DFT results

When the band of the umbrella of CH3 bonded to three Mo (mixed with the antisymmetric deformation of CH3 bonded to three Mo; one mode per cell) at the reacting site after the step GaMe3 → GaMe2* + Me* on pristine Mo(110) slab (1.1 nm² surface cell) is calculated with r²SCAN+rVV10 (remark: not checked against measurements; the product may have lower forms), the out-of-plane IR intensity per cell is 11 km/mol.

When the band of the Si-O stretch of OH bonded to Si (mixed with the bend of OH bonded to Si; motion of the slab's own bonds; 6 modes per cell) at the reacting site before the step O-SiMe3* + Si2Cl6 → O-Si(SiCl3)Cl2* + SiMe3Cl (earlier: SiMe3(NMe2) binds at O-H and loses NMe2 as HNMe2; SiCl3 = trichlorosilyl) on SiO2(101) (α-cristobalite, 4.9 single silanols/nm²) (1.6 nm² surface cell) is calculated with r²SCAN+rVV10 (remark: not checked against measurements), the out-of-plane IR intensity per cell is 500 km/mol.

When the band of the Si-H stretch of SiH bonded to three Si (the higher in wavenumber of 2 such; one mode per cell) at the reacting site after the step SiH3CH3(g) → SiH3* + CH3* (at two bonded surface atoms (bare Si and bare Si)) on otherwise H-terminated Si(110) (1.3 nm² surface cell) is calculated with rev-vdW-DF2 (remark: not checked against measurements; the product may have lower forms), the out-of-plane IR intensity per cell is 6.6 km/mol.

When the band of the S-H stretch of SH bonded to Ge (one mode per cell) on Ge(100)-(2×1), with one SH and one H on each dimer, and every SH on the same side of the row (1.3 nm² cell) is calculated with rev-vdW-DF2 (remark: not checked against measurements), the out-of-plane IR intensity per cell is 0.0 km/mol.

When the band of the C-C stretch of CH bonded to two C and Hf (mixed with the bend of CH bonded to two C and Hf; C-C stretch of CH3 bonded to C; the highest in wavenumber of 3 such; one mode per cell) at the reacting site after the step N-H* + Hf(MeCp)2Me(OMe) → N-Hf(MeCp)2(OMe)* + CH4 on β-Si3N4(0001) with 6.0 NH2 and 6.0 NH per nm² (1.5 nm² cell) is calculated with r²SCAN+rVV10 (remark: not checked against measurements; the product may have lower forms), the out-of-plane IR intensity per cell is 0.5 km/mol.

We ran PBEsol on the band of the bend of CH bonded to two C and Rh (mixed with the C-C stretch of CH bonded to two C and Rh; the 3rd highest in wavenumber of 6 such; 2 modes per cell) at the reacting site before the step C5H5* + H* → CpH (earlier: CpH dissociates at a bond to H) on pristine Rh(111) slab (1.0 nm² surface cell) (remark: not checked against measurements) and found that its out-of-plane IR intensity per cell is 0.3 km/mol.

We ran PBEsol on the band of the O-H stretch of OH bonded to Ga (one mode per cell) at the reacting site after the step O-HfCl3* + H2O → O-HfCl2(OH)* + HCl (earlier: HfCl4 binds at O-H and loses Cl as HCl) on amorphous InGaZnO4 slab bearing 6.9 OH per square nanometer of surface (1.2 nm² surface cell) (remark: not checked against measurements; one small patch, and a learned potential made the glass; other bonds also changed, which the equation doesn't show; the product may have lower forms) and found that its out-of-plane IR intensity per cell is 14 km/mol.

When the band of the Mo-O stretch of OH bonded to Mo (one mode per cell) at the reacting site after the step O-MoO2Cl* + H2O → O-MoO2(OH)* + HCl (earlier: MoO2Cl2 binds at O-H and loses Cl as HCl) on hydroxylated m-HfO2(-111) (2.3 terminal OH and 2.3 μ-OH per nm²) (1.3 nm² surface cell) is calculated with rev-vdW-DF2 (remark: not checked against measurements; the product may have lower forms), the out-of-plane IR intensity per cell is 83 km/mol.